DFT results

amorphous MoO3 with 4.1 OH per nm² (a model of molybdenum's native oxide), carrying the product of Mo(CO)6 → Mo(CO)5* + CO, reaction Mo(CO)5* + H2 → Mo(CO)4(H2)* + CO, 1.46 nm² surface unit cell / rev-vdW-DF2//r²SCAN+rVV10 (remark: not checked against measurements; its electronic state is in doubt; one patch of a glass that a learned potential made; the precursor's own reaction is doubtful) / reaction energy to the fully separated products, referenced to the separated reactants: 0.98 eV
[VO(OH)(H2O)4]⁺ cation in water, distorted octahedral geometry, doublet spin state / ωB97M-V/SMD//B3LYP-D4 with no outer waters / HOMO level: -9.969 eV / E_LUMO (possibly a diffuse state): 0.413 eV / ΔE_solv (continuum model): -404.9 kJ mol⁻¹ / μ (center-of-mass origin): 13.17 D
clean Si(111)-2×2 with adatoms, band of the antisymmetric B-H stretch of BH2 bonded to Si (one mode per cell) at the reacting site after the step BH3(g) → BH2* + H* (at an adatom and the nearest rest atom (bare Si and bare Si)), 1.5 nm² cell / DFT-PBEsol (remark: not checked against measurements; the product may have lower forms; rough, from few k-points) / in-plane IR intensity per cell (x + y): 260 km/mol
amorphous InGaZnO4 of low density (4.75 g/cm³), In atom (bonded to 4 O; to 5 O without the defect; 2.46 Å from the defect) at an O vacancy holding one H (charge +1; as H on metal; the missing O was bonded to 2 In and 1 Ga; nearest metals Ga at 1.9 Å, In at 2.1 Å, In at 2.5 Å, Ga at 3.3 Å and In at 3.7 Å) / DFT-r2SCAN (remark: not checked against measurements; a learned potential made the glass; without the cell's charged background, about 0.2 eV higher per unit of positive charge; with the core hole its sign may differ) / In 1s binding energy shift without final-state effects, relative to the In average in the defect-free film: 0.65 eV / initial-state In 1s core-level binding energy shift relative to the same atom in the defect-free structure: 0.64 eV
zinc-blende silicon carbide, oxygen–carbon complex (O_C–C_Si), charge-state-specific ground-state geometry / DFT-r2SCAN (remark: not checked against measurements) / charge-state +2 relaxation volume, Fermi level pinned to the valence band edge: -8.5 Å3 / ΔV_rel (q = +2, E_F = E_C): -9.4 Å3 / ∂E^f/∂ε_biax, (001) plane, tensile ε > 0, q = +2, E_F = VBM: 163 meV/% / lowest slope of formation energy vs. tensile strain among defect orientations, uniaxial stress along [110], charge +2, Fermi level at the valence band maximum: 8 meV/% / upper limit over orientations of the formation energy vs. tensile strain slope, uniaxial stress along [110], charge +2, Fermi energy at the valence band edge: 165 meV/%
the reaction SiH4* → SiH3* + H* on Mo(110) precovered with 8.0 O per nm², 1.12 nm² cell / rev-vdW-DF2 (remark: the layer rearranges into a higher form than its reference, and a lower one may exist) / transition-state Si–H bond length for the bond being broken: 1.92 angstrom / magnitude of the imaginary frequency at the transition state in the rigid-slab approximation: 254 cm⁻¹ / Q_ads^TS (Bader, net): -0.61 e / ΔZPE‡ (forward): -0.03 eV
amorphous SiO2 surface with an OH density of 4.1 nm⁻², MoOCl4 adsorbed on a full inhibitor layer of acetic acid (bound by AcOH + OH* → C2H3O2* + H2O; 3.4 per nm²), less one molecule per cell,, 1.45 nm² surface unit cell / rev-vdW-DF2//r²SCAN+rVV10 (remark: not checked against measurements; one patch of a glass that a learned potential made; the slab has a lower form) / E_ads of the molecule (negative = bound): -0.80 eV
the reaction 3 Ir(Me-amd)(CO)2(g) + 10 SiH2I2(g) → Ir3Si5(s) + 5 SiI4(g) + 3 CH3CHNCH3(g) + 3 CH2NH(g) + 6 CO(g) + 17/2 H2(g), Me-amd: N,N'-dimethylacetamidinate / CCSD(T) with measured sublimation enthalpies and rev-vdW-DF2's formation energy of the solid / Δ_rH(298 K): -0.92 eV
isolated system of one neutral krypton atom and one neutral cesium atom, μ < 0 if Cs is δ−, lowest-energy electronic solution found / scalar-relativistic r²SCAN / dipole at 2.2 Å internuclear separation: 0.20 D / dipole at 2.4 Å internuclear separation: -0.12 D / dipole at 2.6 Å internuclear separation: -0.61 D / dipole at 2.8 Å internuclear separation: -1.05 D / dipole at 3 Å internuclear separation: -1.36 D / dipole at 3.25 Å internuclear separation: -1.57 D
hcp Ru(11-20) under a thin melt-quenched Ta layer, layer areal density 26 atoms/nm², average of 2 samples, 80 Å² in-plane cell / PBEsol + Boltzmann transport (remark: the same calculation in r2SCAN missed its lab check; a learned potential made the layer; so thin a layer can crystallize, which makes the result depend on the cell) / diffusivity of surface scattering, 1 - p (0 if perfectly specular): 0.525 / resistivity size-effect coefficient per surface, Δρ × t, thick-film limit, average over current directions: 4.06 μΩ cm nm / thickness-normalized surface resistivity contribution, Δρ·t per surface, thick film, [0001] current direction: 2.54 μΩ cm nm / thickness-normalized surface resistivity contribution, Δρ·t per surface, thick film, [1-100] current direction: 5.59 μΩ cm nm
gas-phase dissociative ionization e⁻ + W(iPr)Cl5 → W(iPr)Cl4 + Cl⁺ + 2 e⁻ / ωB97M-V//ωB97X-D3(BJ) (remark: not checked against measurements) / thermochemical onset at 0 K: 14.75 eV
TiN [Fm-3m], (311) surface, 15.3 Å slab, with a stepped cut in a cell of 5.18 × 5.98 Å at 107°, for the N atom 1.17 Å below the outermost atom / DFT-r2SCAN (remark: r2SCAN probably overstates the clean faces' magnetism) / q_Bader: -1.69 e / shortest N-Ti interatomic distance: 2.016 angstrom
non-crystalline In–Ga–Zn oxide with [In]:[Ga]:[Zn] = 3:1:2, Ga atom (bonded to 4 O at 1.86 to 1.90 Å), quenched sample no. 5, free of defects / r²SCAN with semicore states (remark: such values missed their lab check; a learned potential made the glass) / ⁷¹Ga QCC (C_Q): 23.2 MHz
CH3CCC(CH3)O adsorbate on the Al/Rh-terminated RhAl(110) facet / detailed balance with unit sticking on optB88-vdW//rev-vdW-DF2 (remark: the same calculation in rev-vdW-DF2 missed its lab check on binding energies) / log10(k_d/s⁻¹) for desorption at 200 °C: -9.3 / log10(k_d/s⁻¹) for desorption at 300 °C: -4.2 / log10(k_d/s⁻¹) for desorption at 400 °C: -0.7
polar orthorhombic (Pca21) ZrO2 with Se on 6.25% of the anion sites, unstrained Zr32O60Se4 supercell / DFT-r2SCAN (remark: not checked against measurements) / Hill bulk modulus, B_H: 178 GPa / isotropic aggregate shear modulus, (G_V + G_R)/2: 81 GPa
tetragonal BaTiO3 [P4mm], C on O's site, on the 2c site with 2 Ti neighbours at a mean 1.99 Å / r²SCAN with HSE06 band edges (remark: the perfect host is probably unstable at 0 K) / ZPL energy for hole capture by the 0 charge state: 2.25 eV / d_FC (hole capture, initial charge state 0): 1.60 eV / average phonon energy for hole capture in charge state 0: 29 meV / lower limit on the Huang–Rhys factor for hole capture by a center of charge 0: 55.7 / classical NMP hole-capture barrier (initial charge state 0): 0.07 eV
hydrogenated amorphous silicon nitride (SiN:H) with 20% H (modelled as Si44N62H26), one Xe atom, at one cell's lowest site, centred 2.13 Å from the nearest atom of the undisturbed glass, closest contact Xe to H 2.40 Å / r²SCAN+rVV10 (remark: not checked against measurements; the glass is a bond-switching model) / solution energy (relative to the free gas, negative if bound): 1.34 eV / ZPE correction to the solution energy: 0.02 eV
non-crystalline In–Ga–Zn oxide with [In]:[Ga]:[Zn] = 3:1:1, O atom (bonded to 3 In; to 4 In without the defect; 3.96 Å from the defect) at interstitial H (charge -1; as a hydroxyl; nearest metals Ga at 2.3 Å, In at 2.5 Å, In at 2.5 Å, In at 2.8 Å and Ga at 2.9 Å) / LAK on r²SCAN geometries (remark: such values missed their lab check; a learned potential made the glass; it may ionize in a larger cell; metals trap two of the electrons, and in HSE06 such forms are almost never as stable as charge +1; includes a lasting rearrangement of the glass) / ¹⁷O quadrupole coupling constant (C_Q): 3.52 MHz
amorphous SiO2 on amorphous InGaZnO4, O atom (bonded to 2 In at 1.97 to 2.01 Å and 1 Zn at 1.98 Å; 3.7 Å from the defect's centre; 1.0 Å into the amorphous InGaZnO4 from the interface) at an O vacancy with added H (charge +2; spin moment 1 μB; 1.4 Å into the amorphous InGaZnO4 from the interface) in a stack / HSE06 ΔSCF (remark: atoms' shifts narrowly missed their lab check; one small model of the interface; the mean of any spin-split line; includes a wider rearrangement of the stack; atoms move off their sites; the passivant doesn't stay bonded at the defect) / O 1s binding energy shift relative to the average inside the defect-free amorphous InGaZnO4: 0.23 eV
H_i in an m-HfO2(010) stack with TiN(001) electrodes on both sides, sheet concentration of 9.4×10¹³ cm⁻² in monoclinic-phase HfO2, located 10.4 Å from the electrode's outer atomic plane at interface 2 / DFT-r2SCAN (remark: one site in one model; only one void was searched; not checked against measurements) / formation energy with the electron reservoir at the electrode Fermi level and H2 molecules as the atomic reservoir: 0.84 eV
amorphous HfO2 with 6.7 OH per nm², reaction Ru(tmm)(CO)3 → Ru(tmm)(CO)2* + CO (Ru(tmm)(CO)3 = tricarbonyl(trimethylenemethane)ruthenium) at a full inhibitor layer of (dimethylamino)trimethylsilane (bound by SiMe3(NMe2) + H* → SiC3H9* + C2H7N; 2.5 per nm²), less one molecule per cell,, 1.19 nm² cell, gas at 10 Pa / transition-state theory on r²SCAN+rVV10 (remark: not checked against measurements; an unconfirmed saddle; one patch of a glass that a learned potential made; the top may be a constrained point on the way into the layer; with estimated vibrations) / Arrhenius E_a of the reaction from the adsorbed state at 250 °C: 1.84 eV / log10 of the frequency factor for reaction of the adsorbed molecule in s⁻¹ at 250 °C: 13.2 / log10 of the forward rate constant from the adsorbed state (s⁻¹) at 250 °C: -4.5 / decadic logarithm of the reverse reaction rate constant, k in s⁻¹, at 250 °C: 7.3 / base-10 logarithm of the reactive sticking coefficient, 250 °C: -15.7
thermal ALD of CoAl on Al/Co-terminated CoAl(110) from Co2(CO)8, then Al(CH3)2Cl, then H2, doses: 10 Pa for 2 s then 100 Pa for 10 s then 100 Pa for 10 s, with 5 s purges / a mean-field microkinetic model on rev-vdW-DF2 (worse than guessing on published processes) (remark: this model missed its lab check; growth from the precursor alone may be false; the model has no sink for the precursor's carbon, so any that stays limits growth; by-products leave only because the model's crowding weakens their binding; unlimited, CVD-like growth from an endless supply of gas, off the film's composition, with solid C favoured) / net GPC (Al, 100 °C): 1.4 atoms/nm² / net GPC (Co, 100 °C): 7.2 atoms/nm² / net GPC (Al, 200 °C): 6.4 atoms/nm² / net GPC (Co, 200 °C): 5800 atoms/nm² / net GPC (Al, 300 °C): 7.7 atoms/nm² / net GPC (Co, 300 °C): 170000 atoms/nm²
2H-tungsten diselenide, scandium-for-tungsten substitution (Sc_W), atoms exchanged with reservoirs of the pure elements / r²SCAN+rVV10 with HSE06 band edges (remark: not checked against measurements) / defect formation energy with E_F halfway between the VBM and CBM: -1.03 eV / lowest-formation-energy charge state at midgap: -1 e
aqueous cleavage of the Sn-O bond of Sn(CH3)(OH)2-OSn(OH)2CH3 (a cluster model of a tin-oxo resist) by HO2⁻ (keeping its O-O bond), 3 additional explicit waters, etchant concentration 1 mol/L, via initial coordination of the entering group to the metal / LC-ωPBE-D3(BJ)/SMD//B3LYP-D4 (remark: this method missed its lab check; rough, as its top isn't a saddle; the metal has fewer neighbors than in many solids, so may react far more easily than its film; the metal may hold too few waters; ωB97M-V's barriers on metals are below measured ones; forms with a further bridge, which can be much lower, were left out) / largest free energy barrier at 25 °C measured from the reactants or any preceding minimum: 35.7 kJ mol⁻¹ / lg(k/s⁻¹) per bond from Eyring theory at 25 °C and c(etchant) = 1 mol/L: 6.5
w-Zn0.67Mg0.33O with 8.33% Se on the anion sublattice, stress-free, Zn32Mg16O44Se4 SQS supercell, one configuration / DFT-HSE06 (remark: not checked against measurements) / longitudinal acoustic velocity along c (open circuit): 6.59 km s⁻¹
trimolybdenum silicide [Pm-3n, cubic], boron displaced off-center from the molybdenum lattice site / LAK + defect scattering theory (remark: not checked against measurements; another form has nearly the same energy) / residual resistivity per atomic percent in the dilute limit: 15.7 μΩ cm per at.%
gas-phase reaction AlEt2Cl + HF → AlEtFCl + C2H6 / transition-state theory on ωB97M(2)//PBE0-D3(BJ) (remark: not checked against measurements; the reactants first form a complex; the barrier from the reactants' complex may be much higher) / log10 of the reaction frequency per molecule (s⁻¹) in 100 Pa of co-reactant at 200 °C: 4.3 / log10 of the reaction frequency per molecule (s⁻¹) in 100 Pa of co-reactant at 300 °C: 4.0 / log10 of the reaction frequency per molecule (s⁻¹) in 100 Pa of co-reactant at 400 °C: 3.9
the gas-phase reaction SnF3 → SnF2 + F / a collision-limit estimate on PBE0-D3(BJ) (remark: not checked against measurements) / upper-limit estimate of log10(k_∞ / s⁻¹) at T = 200 °C: -11.5 / upper-limit estimate of log10(k_∞ / s⁻¹) at T = 300 °C: -6.6 / upper-limit estimate of log10(k_∞ / s⁻¹) at T = 400 °C: -3.2
Zn-O cleavage step in wet etching of In, Ga, Zn or Sn oxide (e.g. IGZO or ITO) with aqueous HCl (cluster model Zn(OH)(H2O)2-OIn(OH)2(H2O)), extra explicit H2O: 3, etchant: 1 mol/L, preassociated, pathway: metal binds incoming ligand first / ωB97M-V/C-PCM//B3LYP-D4 (remark: this method missed its lab check; includes the metal's uptake of water; the metal may hold too few waters; forms with a further bridge, which can be much lower, were left out) / G(reactant complex) − G(separated reactants) at 25 °C: -61.8 kJ mol⁻¹ / G_rel of the 1st TS (forming Zn–Cl bond, 25 °C, zero at separated reactants): -60.7 kJ mol⁻¹ / Gibbs free energy of the intermediate (bond intact, new non-water ligand on the metal) relative to the separated reactants at 25 °C: -90.3 kJ mol⁻¹ / G_rel(TS2) at 25 °C (Zn–O bond rupture, isolated reactants = 0): -67.5 kJ mol⁻¹ / Gibbs free energy change from the separated reactants to the product complex at 25 °C: -82.6 kJ mol⁻¹
F in an interstitial position at the (211) twin GB of C11b MoSi2, most stable site, solute coverage of 1 atom per 0.85 nm² / DFT-r2SCAN / minimum F-Si distance from the solute: 1.69 angstrom / minimum F-Mo distance from the solute: 2.15 angstrom / Bader charge of the F solute: -0.94 e / Voronoi volume V_V of solute F: 12.0 Å3
gaseous SiMe2Ph, name: dimethyl(phenyl)silicon / ωB97M-V//ωB97X-D3(BJ) (remark: not checked against measurements) / vertical ionization energy: 6.71 eV / adiabatic IP: 5.76 eV / vertical first electron affinity: 0.64 eV / adiabatic electron affinity (EA_a): 1.20 eV / VDE of the anion: 1.70 eV
gaseous TaBr4⁺, singlet, cation of: tantalum tetrabromide / ωB97X-D3(BJ) / Hirshfeld partial charge on tantalum: 0.58 e / Hirshfeld net atomic charge on each bromine: 0.10 e